When the initial uptake of tricarbonyl(2,3-dimethylbutadiene)ruthenium with no inhibitor on TiN(111), with a full layer of F in the places of the next N versus methylated amorphous SiO2 (a model of SiOCH), with 2.8 Si-CH3 and 1.4 OH per nm² (precursor pressure of 10 Pa) is calculated with transition-state theory on rev-vdW-DF2//r²SCAN+rVV10 (no better than guessing on published processes) (remark: this method missed its lab check on sticking probabilities; first steps on ideal surfaces, not a film's selectivity; one patch of a glass that a learned potential made; the limits are for a further step that takes 1 s or no time; the slab may have a lower form; this approach missed its lab check on selectivity; uptake on F-covered TiN may be too high; uptake on SiOCH may be too low), the lower limit of log10 of the uptake rate on F-covered TiN over that on SiOCH (250 °C) is -4.8, the lower limit of log10 of the uptake rate on F-covered TiN over that on SiOCH (350 °C) is -3.7, the upper limit of log10 of the uptake rate on F-covered TiN over that on SiOCH (250 °C) is -2.4 and the upper limit of log10 of the uptake rate on F-covered TiN over that on SiOCH (350 °C) is -1.2.